At the PBEsol level, a neutral missing O atom (site 2 of 2) in SiO2 (space group Fddd, no. 70) (36-atom simulation cell, Si-rich chemical potentials) shows a defect formation energy of 1.20 eV.
According to vdW-DF2, Br incorporated on the Se sublattice (next to 3 Cr) in CrPtSe4 (space group P-3m1, no. 164) (substitution level 1/16) has a density of states within about 0.4 eV of the Fermi level of 0.307 states/eV per atom, a spin polarisation near the Fermi level of 48.60 %, a net spin moment of the cell of 10.31 μB and a largest spin moment on one atom of 2.842 μB.
At the PBEsol level, the G-phase MnAl12(001) surface (slab thickness = 3.7 Å) shows a surface energy of 1.30 J/m².
At the PBE level, GeSiO4 (space group C2, no. 5) (remark: doubtful: it includes the strain energy of another functional's geometry) shows an energy of formation of -2.10 eV per atom.
At the PBE level, a neutral Nb vacancy in beta-Nb2N (space group P-31m) (27-atom cell, N-rich) shows a defect formation energy of 1.44 eV.
According to LDA, FeB-type ZrSi has a density of states within about 0.2 eV of the Fermi level of 0.268 states/eV per atom.
At the r2SCAN level, a neutral missing Mg atom in periclase (MgO) (32-atom simulation cell, Mg-rich chemical potentials) shows a defect formation energy of 9.29 eV.
According to PBE, WO2 (space group Cmcm, no. 63) has a density of states within about 0.4 eV of the Fermi level of 0.792 states/eV per atom.
At the PBEsol level, a film with its surfaces parallel to the (100) planes of TiSi (thickness of about 10 Å, with substitution of the outermost Si by Cu) shows a net moment of 0.09 μB per atom.
At the LDA level, a neutral Co interstitial in MoCoNi3Si7 (space group R3m, no. 160) (36-atom simulation cell, with respect to the elemental phases) (remark: doubtful: it includes the strain energy of another functional's geometry) shows a defect formation energy of -0.97 eV.
At the PBE+D3(BJ) level, a 2D form of VS2 (space group P-3m1, no. 164) (3-layer slab) shows a mean distance to the nearest neighbour of 2.337 Å, a height between the outermost atoms of 14.20 Å and a mean spacing of the layers of 5.618 Å.
At the SevenNet-l3i5 (machine-learned potential) level, spinel LiTi2O4 shows an energy of formation of -2.86 eV per atom.